Simulation summary

[optB86b-vdW on r²SCAN geometries] NiSi in Pnma, Zn on Ni's site, rich limits set by the pure elements or spontaneous vacancies, ignoring other compounds (remark: not checked against measurements): solution energy of Zn under Ni-rich conditions, relative to bulk Zn = 2.22 eV, solution energy of Zn under Si-rich conditions, relative to bulk Zn = 1.24 eV
[r²SCAN+rVV10] amorphous Ta2O5 with 4.7 OH per nm², reaction C3H9Si* + H2O → C3H10OSi + H* at a full inhibitor layer of (dimethylamino)trimethylsilane (bound by SiMe3(NMe2) + H* → SiC3H9* + C2H7N; 3.9 per nm²), 1.27 nm² cell (remark: this method missed its lab check on layers' densities and losses; one patch of a glass that a learned potential made; the slab has a lower form): ΔE_rxn (separated reactants → adsorbed products) = -0.29 eV, overall reaction energy, separated reactants to separated products = 0.67 eV, gaseous product desorption energy = 0.96 eV
[DD-PBE0 on r²SCAN+rVV10 geometries] rutile TiO2 with 1 Al for Ti and 1 interstitial H in 8 formula units, lowest arrangement found, (101) film clamped to the lattice of RuO2, space group P1 (remark: not checked against measurements; for one orientation of the dopants): computed band gap = 3.55 eV
[transition-state theory on RPBE with r²SCAN+rVV10's prefactor] a single Ir adatom at an A step (with a square microfacet), with Sn in every second site of its edge, of Ir(111) (remark: the same calculation in r2SCAN+rVV10 missed its lab check on barriers; the adatom is metastable, as it's lower once it enters or rearranges the surface; the added element's arrangement is assumed): single-path rate of terrace migration by hopping at 25 °C = 2e+06 s⁻¹, single-path rate of terrace migration by hopping at 100 °C = 3.3e+07 s⁻¹, single-path rate of terrace migration by hopping at 250 °C = 8e+08 s⁻¹, single-path rate of terrace migration by hopping at 400 °C = 4.7e+09 s⁻¹